First-principles data

Compound, Functional, VRH shear modulus G [GPa], VRH-averaged elastic modulus E [GPa], C11 [GPa], C12 [GPa], C13 [GPa]
rutile-type MgH2, DFT-LDA, 33.91, 84.30, 71.89, 44.58, 32.89